hydroxylated monoclinic ZrO2(-111) surface (4.5 bridging OH/nm²), F atom (bonded to Zr of the surface) of intact adsorbed ClF3, at a coverage of 0.75/nm² by r2SCAN+rVV10 (remark: at best metastable, as a reacted form is lower) -> bond length F-Zr (to the surface) 2.15 Å, height above the adsorbate-free surface's top heavy atom 0.6 Å